HSE06-D3(BJ)//r2SCAN+rVV10 predicts that the reaction O-[C3H9Si]* + Hf(NEtMe)4 → O-Hf(NEtMe)3* + [C3H9Si]NEtMe (Hf(NEtMe)4 = tetrakis(ethylmethylamido)hafnium) at a full inhibitor layer of (dimethylamino)trimethylsilane (bound by SiMe3(NMe2) + H* → SiC3H9* + C2H7N; 2.8 per nm²), less one molecule per cell, on amorphous SiO2 with 4.1 OH/nm² (1.45 nm² cell) (remark: not checked against measurements; one patch of a glass that a learned potential made; the slab has a lower form) has a transition-state energy relative to the separated reactants of 1.59 eV, an energy barrier with respect to the adsorbed state of 2.51 eV and a reaction energy before product desorption, relative to the separated reactants of 0.01 eV.

LAK on r2SCAN geometries gives an O atom (bonded to 2 In, 1 Ga and 1 Zn; 2.27 Å from the defect) at an O vacancy (charge +2; the missing O was bonded to 2 In, 1 Ga and 1 Zn; nearest metals In at 2.0 Å, Zn at 2.1 Å, Ga at 2.3 Å, In at 2.8 Å and In at 2.8 Å) in amorphous InGaZnO4 (cooled at 3 K/ps) (remark: such values missed their lab check; a learned potential made the glass; includes a lasting rearrangement of the glass) a ¹⁷O quadrupole coupling C_Q (eQV_zz/h) of -2.79 MHz.